Simulation summary

r²SCAN (on a learned potential's structures, which DFT didn't relax again where its forces were small, with any size correction from that potential's own relaxations) run on RhAl₃O₆ in R3, ion: O, by: vacancy, charge: 0, directions: 1 finished: migration barrier for O by vacancies in a neutral cell along the easiest path = 2.54 eV